| compound | system | method | remark | e²qQ/h (⁹¹Zr) [MHz] | local spin population from Voronoi analysis [electrons] |
|---|---|---|---|---|---|
| m-ZrO2 | niobium–fluorine defect pair (Nb(Zr)–F(i)), charge +1, spin 1/2, about C1 symmetry, nucleus: Zr with 7 O at 2.07 to 2.29 Å and 1 F at 2.25 Å, 2.22 Å from the atom with the most spin | r²SCAN on HSE06 geometries | a lower, rearranged state exists | 24.3 | -0.003 |